DFT results

| Crystal | Space group | System | Functional | Remark | Result |
|---|---|---|---|---|---|
| α-cristobalite SiO₂(101) at a hydroxyl coverage of 4.9 nm⁻² (one OH per silanol Si) | - | reaction Al-O-H* + InMe3 → Al-O-InMe2* + CH4 (next cycle's ligand exchange; following O-H* + AlMe3 → O-AlMe2* + CH4 and then O-AlMe2* + H2O → O-AlMe(OH)* + CH4 and then O-AlMe(OH)* + H2O → O-Al(OH)2* + CH4; the grafted Al is bonded to one O and one OH of the surface), cell area 1.63 nm² | transition-state theory on r2SCAN+rVV10 | this method missed its lab check on barriers; the reference surface relaxed to a lower form; the starting fragment isn't quite the equation's | lg(k/s⁻¹) for passage over the barrier from the adsorbed state at 100 °C 9.0; lg(k/s⁻¹) for passage over the barrier from the adsorbed state at 200 °C 9.8; lg(k/s⁻¹) for passage over the barrier from the adsorbed state at 300 °C 10.3; lg(k/s⁻¹) for passage over the barrier from the adsorbed state at 400 °C 10.7 |
| Ge–O bond cleavage in Ge(OGeH₃)₂(OH)-OGeH₃ (a cluster model of GeO₂) by H₃PO₄ in aqueous solution | - | explicit solvation by 3 further H2O, 1 mol dm⁻³ etchant, by an associative mechanism | ωB97M-V/C-PCM//B3LYP-D4 | this method missed its lab check | Δ‡G at 25 °C (greatest increase from the reactants or any preceding local minimum) 45.6 kJ/mol; log10 k (Eyring, per bond, k in s⁻¹, 25 °C, 1 M etchant) 4.8 |
| Ge(111):H (1 H per top Ge) | - | etch step (*Ge)GeH3 + *Ge-H → *Ge + *Ge + GeH4(g) (GeH4 leaving, with a neighbour's H; once the site has reacted with 2 H2), cell area 1.25 nm² | rev-vdW-DF2//r2SCAN+rVV10 | r2SCAN+rVV10 missed its lab check on barriers | energy barrier 0.93 eV |
| Mo3Si | Pm-3n | interstitial Al | PBEsol on r2SCAN geometries | not checked against measurements; it pushes an atom of Si off its site | dissolution energy of Al, referenced to bulk Al 6.04 eV |
| gas-phase dissociative electron attachment e⁻ + BCl2(hfac) → BCl2⁻ + hfac | - | hfac: hexafluoroacetylacetonato | r2SCAN-D4//ωB97X-D3(BJ) | not checked against measurements | thermochemical threshold at 0 K 4.17 eV |
| wurtzite AlN | P63mc | Re on Al's site, charge -1, spin 5/2, about C3v symmetry, nucleus: Re with 4 N at 2.09 to 2.15 Å, part of the defect and with the most spin | HSE | transition-metal guests' couplings missed their lab check; the orbital term is left out, and may be large | anisotropic ¹⁸⁷Re hyperfine constant b (A∥ = a + 2b) -0.09 MHz |
| amorphous multicomponent oxide with In, Ga and Zn cations in a mole ratio of 3:2:1 | - | O atom (neighbours Ga at 1.88 Å (which has 5 O), In at 2.08 Å (5 O), In at 2.10 Å (6 O)), quenched sample no. 8, free of defects, convolved with a 1 eV broadening function, energies calibrated on the observed peak of ZnO | LAK with a full core hole on r2SCAN geometries | such values missed their lab check; a learned potential made the glass | O K-edge absorption onset at a cross section of 0.25 Mb 531.60 eV; intensity-weighted mean energy of the O K-edge absorption (528–548 eV) 538.56 eV; X-ray absorption peak energy E_p (O K edge, 1st of 4 peaks) 533.3 eV; energy of the 2nd of 4 maxima in the oxygen K-edge X-ray absorption spectrum 535.6 eV; E_peak (O K-edge absorption, peak 3 of 4) 537.9 eV; position of the 4th of 4 absorption peaks at the O K edge 540.4 eV |
| Si-site vacancy with H added, near the interface of SiO₂ on the polar faces of 4H-SiC | - | interface 1 (SiO₂ on the silicon face, (0001), of 4H-SiC), 0.7 Å into the 4H-SiC | TASK | one site in one model; the same calculation in HSE06 missed its lab check | (-2/-3) charge transition level above the VBM of 4H-SiC 2.34 eV |
| amorphous Ga₂O₃ | - | O atom (bonded to 3 Ga; 3.65 Å from the defect) at interstitial H (charge -1; as a hydroxyl; nearest metals Ga at 2.5 Å, Ga at 2.5 Å, Ga at 2.7 Å, Ga at 2.9 Å and Ga at 3.1 Å) | HSE06 on r2SCAN geometries | such values missed their lab check; a learned potential made the glass; metals trap two of the electrons | C_Q (e²qQ/h) of ¹⁷O 6.52 MHz |
| HfO₂(001) (monoclinic, hydroxylated, 7.6 bridging OH/nm²) | - | band of the Mo-O stretch of O bonded to Mo (one mode per cell) at the reacting site after the step O-H* + O-MoO2Cl* → (O)2MoO2* + HCl (earlier: MoO2Cl2 binds at O-H and loses Cl as HCl), 1.1 nm² surface cell | r2SCAN+rVV10 | such values missed their lab check in r2SCAN+rVV10; the product may have lower forms | ν̃_harm 1021 1/cm; harmonic band position after H → D exchange 1020 1/cm |
| argutite (GeO₂) | - | Tc incorporated on the Ge sublattice (TcGe), charge -1, spin 1, about D2h symmetry, nucleus: O with 2 Ge at 1.84 Å and 1 Tc at 2.00 Å, 2.0 Å from the atom with the most spin, mean of 2 alike | HSE | - | oxygen-17 hyperfine interaction tensor eigenvalue closest to zero -1.26 MHz; ¹⁷O principal hyperfine coupling constant (middle by magnitude) 6.41 MHz; oxygen-17 hyperfine interaction tensor eigenvalue farthest from zero 7.72 MHz; core spin-polarisation contribution to A_iso(¹⁷O) 2.07 MHz |
| an O vacancy with added NH near the interface of HfO2 on Si(001) | - | 0.3 Å into the amorphous HfO2 from interface 1, the upper (001) face of Si against HfO2 | HISS | one site in one model; one charge is only metastable; the passivant doesn't stay bonded at the defect; its rebonding leaves an atom further out short of a bond; the same calculation in HSE06 missed its lab check | thermodynamic transition level ε(0/-1) relative to the Si valence band maximum 2.94 eV |
| bare Rh(111) | - | Pt atom (bonded to 4 C, and to 3 Rh of the surface) of intact adsorbed Pt(MeCp)Me3, coverage 1.01 per nm² | RPBE ΔSCF on r2SCAN+rVV10 geometries | its lab check passed, but had no case like this; partly dissociated, with a bond stretched by over 18%; its calibration, in a metal, may not carry over; less sure for a transition metal in a compound | BE(Pt 4f7/2) relative to the Fermi edge with single-line experimental calibration 72.36 eV |
| baddeleyite (ZrO₂) | - | defect pair of Sr incorporated on the Zr sublattice and Si incorporated on the Zr sublattice (SrZr–SiZr), defect charge -1, electron spin 1/2, point symmetry ~C1 | HSE | this charge is never the stable one | total oxygen spin population 1.02 electrons; total silicon spin population 0.00 electrons; total strontium spin population 0.01 electrons; total zirconium spin population -0.02 electrons |
| the aqueous cleavage of the In-As bond of In(OH)2(H2O)-AsH2 (a cluster model of InAs) by water | - | no further explicit waters, etchant at 1 mol/L, hydrolysis | ωB97M-V/SMD//B3LYP-D4 | this method missed its lab check; includes the metal's uptake of water; the metal may hold too few waters | E_elec(RC) rel. to isolated reactants -34.6 kJ/mol; electronic energy of the first transition state relative to the separated reactants (2 H transfers) 94.6 kJ/mol; electronic energy of the intermediate relative to the separated reactants (with the bond whole and no new group other than water on the metal) 29.6 kJ/mol; second-step (In–As bond scission) transition-state electronic energy relative to the reactants at infinite separation 47.6 kJ/mol; electronic energy of the post-reactive complex measured from the reactants at infinite separation 41.9 kJ/mol |
| rutile TiO2 | P42/mnm | Os on Ti's site, charge -1, spin 1/2, about C2h symmetry, nucleus: O with 2 Ti at 1.87 to 1.93 Å and 1 Os at 2.06 Å, 2.06 Å from the atom with the most spin, mean of 2 alike | PBEsol on HSE06 geometries | - | isotropic hyperfine interaction with the oxygen-17 nucleus -0.49 MHz; anisotropic part b of the ¹⁷O hyperfine interaction (A∥ = a_iso + 2b) 0.47 MHz; ¹⁷O quadrupolar coupling constant C_Q -3.78 MHz; atomic spin population (Voronoi partitioning) 0.003 electrons |
| NH₂/NH-terminated β-Si₃N₄(0001) (6.0 NH₂ nm⁻², 6.0 NH nm⁻²) | - | band of the antisymmetric N-H stretch of weakly hydrogen-bonded NH2 bonded to Si (one mode per cell) at the reacting site before the step N-H* + SiCl4 → N-SiCl3* + HCl, 1.5 nm² surface cell | r2SCAN+rVV10 | - | average length of the bonds undergoing the stretching vibration 1.011 Å; longitudinal Cartesian force constant between the bonded atoms 41.9 eV/Å²; H···N hydrogen bond distance 2.24 Å |
| clean (110) surface of RuAl | - | recoil ejection of Ru from the surface, kick along the outward normal to the Ru atom, which has 4 Ru-Ru and 6 Ru-Al bonds to the surface and is outermost, 1.00 nm² cell at 0 K, one trajectory after a recoil of 7.863 eV | r2SCAN molecular dynamics | - | PE gain (t = 14.7 fs) 0.79 eV; PE gain (t = 27.36 fs) 1.86 eV; PE gain (t = 44.26 fs) 3.23 eV; PE gain (t = 63.91 fs) 4.49 eV; PE gain (t = 83 fs) 5.53 eV; PE gain (t = 114.17 fs) 6.52 eV |
| single Ru adatom at an A step (with a square microfacet) of Pd(111) | - | - | RPBE | the adatom is metastable, as it's lower once it enters or rearranges the surface; the slab's magnetism may be an artefact | adatom energy at the step bottom relative to the terrace -0.963 eV |
| ZrB₂ | P6/mmm | O interstitial migration, at the highest-energy saddle point for 3D diffusion, O coordinated by 2 B and 3 Zr | r²SCAN | - | shortest O-B interatomic distance 1.88 Å; shortest O-Zr interatomic distance 1.97 Å; d(O–nearest ideal B site) 1.78 Å; oxygen hopping distance 0.98 Å |
| Pca2₁ HfO₂ with Al on 6.25% and Mo on 3.12% of the cation sites | - | unstressed, disorder represented by a single Hf₂₉Al₂MoO₆₄ quasirandom cell | r2SCAN+rVV10 | not checked against measurements | average high-frequency dielectric constant ε_∞ 4.79 |
| Si(110):H (1 H per top Si) | - | etch step (*Si)(*SiH)2Si(CH3) + HCl(g) → (*Si)(*SiH)SiCl(CH3) + *SiH2 (HCl breaking the Si-Si chain bond), cell area 1.25 nm² | rev-vdW-DF2//r2SCAN+rVV10 | r2SCAN+rVV10 missed its lab check on barriers | activation energy E_a with respect to the adsorbed reactant state 1.70 eV; TS energy relative to isolated reactants 1.53 eV; reverse activation energy 0.35 eV; overall E_a (max. rise from any state to a later state) 1.70 eV |
| Zn–S bond cleavage in Zn(OH)(H₂O)₂-SH (a cluster model of ZnS) by H₃PO₄ in aqueous solution | - | 1 M etchant, 3 more waters treated explicitly, bond from the metal to the incoming group forms first | ωB97M-V/SMD//B3LYP-D4 | this method missed its lab check; the change with temperature is unreliable; the metal has fewer neighbors than in many solids, so may react far more easily than its film; the metal may hold too few waters; ωB97M-V's barriers on metals are below measured ones | Δ‡G at 80 °C (greatest increase from the reactants or any preceding local minimum) 55.9 kJ/mol; log10 k (Eyring, per bond, k in s⁻¹, 80 °C, 1 M etchant) 4.6; Δ‡G at 160 °C (greatest increase from the reactants or any preceding local minimum) 56.7 kJ/mol; log10 k (Eyring, per bond, k in s⁻¹, 160 °C, 1 M etchant) 6.1 |
| amorphous multicomponent oxide with In, Ga and Zn cations in a mole ratio of 5:1:3 | - | 14 O atoms (those within 4 Å of the defect) at an O vacancy holding one H (charge +1; as H on metal; the missing O was bonded to 2 In and 2 Zn; nearest metals Zn at 1.9 Å, Zn at 2.0 Å, In at 2.2 Å, In at 2.4 Å and Ga at 3.3 Å) | r²SCAN | not checked against measurements; a learned potential made the glass; without the cell's charged background, about 0.2 eV higher per unit of positive charge | mean initial-state ΔE_B(O 1s) relative to the same atoms with no defect -0.02 eV |